Calculated properties

crystal; space group; method; remark; result
monoclinic NiO3Tm; -; r²SCAN+U; -; second-order elastic constant C46 0.6 GPa
AgCuIn4; I4/mcm; DFT-r2SCAN; -; "second-order elastic constant C11 100 GPa; second-order elastic constant C12 46.2 GPa; second-order elastic constant C13 50.6 GPa; second-order elastic constant C33 109 GPa; second-order elastic constant C44 19.8 GPa; second-order elastic constant C66 22.7 GPa"
Gd(HF)(BF4)2F; P21/m; DFT-r2SCAN; -; "second-order elastic constant C11 65.1 GPa; second-order elastic constant C12 30.7 GPa; second-order elastic constant C13 34.9 GPa; second-order elastic constant C22 84.8 GPa; second-order elastic constant C23 48.0 GPa; second-order elastic constant C33 71.6 GPa"
BaMg5Pd2; Immm; DFT-r2SCAN; -; "second-order elastic constant C44 15.7 GPa; second-order elastic constant C55 19.9 GPa; second-order elastic constant C66 27.1 GPa"
AlBBaO4; Cm; DFT-r2SCAN; elastically unstable; second-order elastic constant C46 -45.6 GPa
BaCoGaMg2; P4/mmm; DFT-r2SCAN; -; "second-order elastic constant C11 119 GPa; second-order elastic constant C12 1.2 GPa; second-order elastic constant C13 4.8 GPa; second-order elastic constant C33 145 GPa; second-order elastic constant C44 19.7 GPa; second-order elastic constant C66 18.4 GPa"
Ni3Pt2B2; C2/m; DFT-r2SCAN; -; second-order elastic constant C46 -5.7 GPa
CaP3; C2/m; DFT-r2SCAN; elastically unstable; "second-order elastic constant C11 113 GPa; second-order elastic constant C12 37.1 GPa; second-order elastic constant C13 37.0 GPa; second-order elastic constant C22 139 GPa; second-order elastic constant C23 3.0 GPa; second-order elastic constant C33 99.4 GPa"